Calculated properties

Crystal, Case, Functional, Result
the intermediate in the aqueous cleavage of the Si-F bond of Si(SiH3)3-F (a cluster model of silicon after a halogen's etch) by OH⁻, "no further explicit waters, etchant at 1 mol/L, associative path; at this point: adduct", B3LYP-D4/C-PCM, Si(central)–F(leaving) bond length 1.791 Å; interatomic distance between Si and O in the new bond 1.711 Å; angle θ between the newly formed bond and the bond to the leaving group (LG) 88 degrees
gas-phase reaction Si(CH3)2(N(CH3)2)2 + SiF(OSiH3)3 → SiF(CH3)2(N(CH3)2) + Si(OSiH3)3(N(CH3)2), second reactant: a molecular model of a fluoride; surface modeled: silica, ωB97X-D3(BJ), r_Si–F (new bond in product 1) 1.62 Å; Si–F Mayer bond order in the first product (new bond) 1.09; Si Hirshfeld charge (first product) 0.46 e; Si–N internuclear separation for the new bond in the second-listed product 1.69 Å; Mayer bond order (MBO) of the newly formed Si–N bond in the second product 1.21; Hirshfeld charge of the reaction-site Si atom in the second product 0.57 e